Simulation summary

formula, symmetry, system, functional, remark, result
D022-TiGa3, "I4/mmm, tetragonal", "neutral missing Ga atom (v_Ga) (site 2 of 2), 36-atom host supercell", PBEsol, -, average nearest-neighbor outward relaxation at the defect site -0.044 Å; largest displacement magnitude among host-lattice atoms 0.089 Å
hexagonal La2O3(0001) slab, "P-3m1, trigonal", 12.1 Å thick film, r2SCAN, doubtful: it includes the strain energy of another functional's geometry, surface energy 0.77 J/m2